Bi3Ga5O12 (Ia-3d), vanadium incorporated on the gallium sublattice, site 24d at 0.38 0 0.25 by HSE06 (remark: further charges may be stable) → transition level above valence band (+2/+1) 2.04 eV, transition level below conduction band (+2/+1) 2.37 eV, transition level above valence band (+1/0) 2.44 eV, transition level below conduction band (+1/0) 1.97 eV
Y2(CN2)3 (C2/m), point defect Y_i by HSE06 → transition level above valence band (+3/+2) 1.73 eV, transition level below conduction band (+3/+2) 1.84 eV, transition level above valence band (+2/+1) 2.93 eV, transition level below conduction band (+2/+1) 0.64 eV
Bi2P4O13 (C2/c), point defect H_i by r²SCAN with HSE06 band edges → transition level above valence band (+1/-1) 4.00 eV, transition level below conduction band (+1/-1) 2.33 eV
Sc4In2O9 (P-3c1), O vacancy, site 6f at 0.31 0 0.25 by r²SCAN with HSE06 band edges → transition level above valence band (+2/+1) 3.07 eV, transition level below conduction band (+2/+1) 2.35 eV, transition level above valence band (+1/0) 3.36 eV, transition level below conduction band (+1/0) 2.06 eV, transition level above valence band (0/-1) 4.97 eV, transition level below conduction band (0/-1) 0.46 eV